First-principles data

Calculations on a GaMo$_4$GeC$_2$(11$\bar{2}$0) slab in #187 (4.6 Å film) with r2SCAN meta-GGA yield a density of states N(E) averaged over approximately E$_F$ ± 0.2 eV of 0.636 states/eV per atom.

Calculations on a film, in (110) orientation, of Ir$_2$WTi$_3$ (about 9 Å thick ({110} on the underlying cubic axes), with Ni for the outermost Ir) with r2SCAN meta-GGA yield a density of states N(E) averaged over approximately E$_F$ ± 0.2 eV of 0.910 states/eV per atom.

With HSE06+D3(BJ), we obtain for monoclinic VTe$_2$ in #12 a density of states N(E) averaged over approximately E$_F$ ± 0.2 eV of 0.257 states/eV per atom, a spin polarization near the Fermi level of -13.76 % and a largest atomic spin magnetic moment of 2.174 Bohr magnetons.

With r2SCAN meta-GGA, we obtain for a film, in (110) orientation, of PdSc (about 9 Å thick) a density of states N(E) averaged over approximately E$_F$ ± 0.2 eV of 0.828 states/eV per atom.